At the r²SCAN on HSE06 geometries level, the magnesium-hydrogen pair (Mg(Al)–Hᵢ) in AlN (aluminium nitride) (charge +1, spin 1/2, about Cs symmetry, nucleus: N with 4 Al at 1.88 to 1.90 Å, 2.93 Å from the atom with the most spin) shows a quadrupole coupling eQVzz/h of ¹⁴N of 0.40 MHz and a net spin on the atom (in its Voronoi cell) of 0.063 electrons.

According to r²SCAN on HSE06 geometries, the magnesium-vacancy pair (Mg(B)–Va(B)) in BN (boron nitride) [#216] (charge -1, spin 1/2, about C1 symmetry, nucleus: N with 4 B at 1.55 to 1.58 Å, 2.42 Å from the atom with the most spin) (remark: the ground state is unsure) has a quadrupole coupling eQVzz/h of ¹⁴N of 0.14 MHz and a net spin on the atom (in its Voronoi cell) of 0.037 electrons.

At the r²SCAN on HSE06 geometries level, gold replacing gallium (Au(Ga)) in GaN (gallium mononitride) (charge -1, spin 1/2, about C3v symmetry, nucleus: N with 4 Ga at 1.96 Å, 3.2 Å from the atom with the most spin) shows a quadrupole coupling eQVzz/h of ¹⁴N of 0.10 MHz and a net spin on the atom (in its Voronoi cell) of 0.020 electrons.